Formula; Space group; System; expt.; Theory; Remark; Result
Na₂YBiTe₄; P2/m; +2% biaxial strain in (100), no Poisson relaxation; -; GW (G₀W₀@r²SCAN); -; calculated band gap 2.02 eV
rock-salt CaO; Fm3̄m; -; a = 4.811 Å (cubic, powder, phase in biochar gasified at 700 C, XRD Rietveld refinement), density 3.3 g/cm³ (298 K); r²SCAN; -; "lattice constant a 4.795 Å; density 3.379 g/cm³; mean distance to the nearest neighbour 2.397 Å; shortest distance from Ca to another atom 2.397 Å"
MoPAs; Cmc21; -1.5% biaxial strain in the (001) plane; -; LAK; -; density of states within about 0.2 eV of the Fermi level 0.140 states/eV per atom
Mg₂SnSiAs₄; I4̄; -; -; PBEsol; -; "hole mass (harmonic mean over directions) 0.238 m_e; shear modulus (Hill average) 24.11 GPa; Young's modulus (Hill average) 63.29 GPa; elastic constant C11 81.93 GPa; elastic constant C12 43.32 GPa"
TaTiW3; I4mm; -; -; PBEsol; -; volume 16.0 Å³ per atom
MgCd₃Zn₂Se₆; P3m1; +0.8% (112̄0) biaxial strain; -; HSE06; without LO-TO splitting; top optical phonon 305 cm⁻¹
LiCa2PSe; P4/mmm; -; -; PBEsol; -; energy of formation -1.11 eV per atom
ordered Sn₀.₆Si₀.₃Ge₀.₁; R3m; under an applied pressure of 6 GPa; -; GFN1-xTB (tight binding); -; volume 26.7 Å³ per atom